Simulation summary

crystal; space group; case; method; CBM effective mass [m₀]
CdMnSe2; #8; biaxially strained by -1.6% in the (001) plane; LDA; 0.13
C6H4INO; #4; -; GAM; 2.97
Cu2HgSiSeS2Te; #8; under uniaxial strain of +2% in the [001] direction; r2SCAN+D3(BJ)+SOC; 0.15
MgLi2SnS4; I-42m; -; MS1; 0.40
Na2BaBe2F8; R-3m; on the lattice of Na2SrBe2F8; HSE; 0.55
ZnInGaSe3Te; P1; +1.2% uniaxial strain along [100]; PBEsol+D3(BJ); 0.13
BaHfAs2O8; #164; -; r²SCAN; 0.49
Al7P6Sb; #8; +1.5% strain along the [010] axis, no transverse cell relaxation; r²SCAN; 0.33
LiZn2ScO4; #121; -; r²SCAN; 0.41
MgIn2SiN4; #121; biaxially strained by +2.4% in the (001) plane; r²SCAN; 0.20
C8H6N2S6; #14; -; optB88-vdW; 0.79
CH3N3O2Se; #2; -; rVV10; 2.69